HSE06 with spin–orbit coupling run on Hg3BeTe4 [P-43m, cubic], hole transport finished: Seebeck coefficient S at T = 300 K and doping concentration 1e+18 cm⁻³ = 491 uV/K, Seebeck coefficient S at T = 300 K and doping concentration 1e+19 cm⁻³ = 295 uV/K, Seebeck coefficient S at T = 300 K and doping concentration 1e+20 cm⁻³ = 118 uV/K, Seebeck coefficient S at T = 300 K and doping concentration 1e+21 cm⁻³ = 30 uV/K
r2SCAN+U and HSE06 run on O'3-NaNiO2 finished: frequency of the highest polar LO mode = 689 cm-1
r2SCAN meta-GGA run on La3Te4 [I-43d], Te 3d core level, reference: NiTe2, in space group 164 finished: Fermi-referenced E_B = 573.22 eV, XPS binding energy shift = 0.60 eV, initial-state BE shift = -0.01 eV, BE shift due to core-hole screening = 0.61 eV
r2SCAN meta-GGA run on NaInSe2 [R-3m, rhombohedral] finished: mean longitudinal optical phonon energy = 26 meV
r2SCAN+U+rVV10 run on CsVI3 [P63/mmc, hexagonal], absolute temperature 300 K finished: median heat-carrier speed in the most thermally conductive direction = 1.2 km/s, median lifetime of phonons carrying heat along the best-conducting direction = 3.0 ps
r2SCAN meta-GGA run on SrAlB3O7 [Cmme, orthorhombic] finished: vib. free energy (50 K) = 110 meV/atom, vib. free energy (100 K) = 110 meV/atom, vib. free energy (200 K) = 106 meV/atom, vib. free energy (298 K) = 98 meV/atom, vib. free energy (600 K) = 44 meV/atom, vib. free energy (1000 K) = -75 meV/atom
r2SCAN meta-GGA run on GaSiO3 [P-31m] finished: vib. free energy (50 K) = 91 meV/atom, vib. free energy (100 K) = 90 meV/atom, vib. free energy (200 K) = 86 meV/atom, vib. free energy (298 K) = 75 meV/atom, vib. free energy (600 K) = 13 meV/atom, vib. free energy (1000 K) = -121 meV/atom
r2SCAN and HSE06 run on Cu3VO6 [Cmc21, orthorhombic] (remark: signs depend on the cell's orientation) finished: piezoelectric coefficient e15 = -0.06 C/m2, piezoelectric coefficient e24 = -0.10 C/m2, piezoelectric coefficient e31 = 0.68 C/m2, piezoelectric coefficient e32 = -0.04 C/m2, piezoelectric coefficient e33 = -0.19 C/m2